We ran rev-vdW-DF2 on the band of the C-C stretch of CH2 bonded to C and Si (mixed with the C-C stretch of CH3 bonded to C; rock of CH3 bonded to C; one mode per cell) at the reacting site before the step O-H* + O-Si(nPr)Cl2* → (O)2Si(nPr)Cl* + HCl (earlier: Si(nPr)Cl3 binds at O-H and loses Cl as HCl) on amorphous SiO2 with 4.1 OH per nm² (1.5 nm² cell) (remark: such values missed their lab check in r2SCAN+rVV10; one small patch, and a learned potential made the glass) and found that its harmonic wavenumber is 888 cm-1.

When the band of the scissor of NH2 bonded to Si (2 modes per cell) at the reacting site after the step N-H* + Ru(EtCp)(dmpd) → N-Ru(EtCp)* + Hdmpd (dmpd = 2,4-dimethylpentadienyl) on NH$_{2}$/NH-terminated β-Si$_{3}$N$_{4}$(0001) (6.0 NH$_{2}$ nm⁻², 6.0 NH nm⁻²) (slab model with a cell area of 1.5 nm²) is calculated with PBEsol (remark: such values missed their lab check in r2SCAN+rVV10; the product may have lower forms), the harmonic wavenumber (intensity-weighted mean) is 1406 cm-1.

When a F–P defect pair ($\mathrm{F_{i}}$–$\mathrm{P_{N}}$) in wurtzite GaN (charge -1, Cs symmetry, local vibrational mode: the 4th highest of 9, mostly of atoms other than the defect's F, in a phonon gap) is calculated with r2SCAN (remark: its lab check passed, but had no case like this; the structure may be metastable in r2SCAN), the harmonic wavenumber is 511 cm-1 and the harmonic wavenumber (¹⁵N in place of ¹⁴N at an N 2.40 Å from the defect's F) is 499 cm-1.

We ran r2SCAN+rVV10 on the band of the N-C stretch of CH2 bonded to C and N (mixed with the N-C stretch of CH3 bonded to N; 3 modes per cell) at the reacting site after the step Si-H* + Hf(NEtMe)4 → Si-Hf(NEtMe)3* + HNEtMe on Si(111):H with one H on every atop site (slab model with a cell area of 1.2 nm²) (remark: the product may have lower forms) and found that its harmonic wavenumber (intensity-weighted mean) is 1175 cm-1.